First-principles data

Task: estimate the r2SCAN+rVV10 result for the reaction O-H* + MoCp2H2 → O-MoH(C5H5)2* + H2 (MoCp2H2 = bis(cyclopentadienyl)dihydridomolybdenum) on hydroxylated monoclinic ZrO2(-111), with 4.5 bridging OH per nm² (1.33 nm² cell) (remark: this method missed its lab check on barriers).
Answer: transition-state energy (relative to the separated reactants) 1.01 eV